A thin film exposing the (112̄0) face of C₂TiW (~8 Å thick ({110} of the parent cubic lattice), outermost Ti replaced by Nb) was studied in PBE, where its work function equals 4.1 eV.